Simulation summary

bare (0001) face of ruthenium, reaction FC6H4NH2 → C6H5FN* + H* (by C-H scission), 1.01 nm² cell by RPBE//r2SCAN+rVV10 (remark: not checked against measurements) → reaction energy (from the separated reactants to the adsorbed products) -0.38 eV
reaction MoHCp(CO)2* → MoHCp(CO)* + CO* on Mo(110) by RPBE//rev-vdW-DF2 (remark: this method puts whole depositions too far uphill) → reaction energy (each species adsorbed separately) 0.06 eV